First-principles data

Calculations on Ni15CuSb4 in P4/mmm with r²SCAN yield a bulk modulus B_0 of 189 GPa.
Calculations on YMg5SiH in P4/nmm with r²SCAN yield a formation energy from the elements of -0.24 eV atom⁻¹.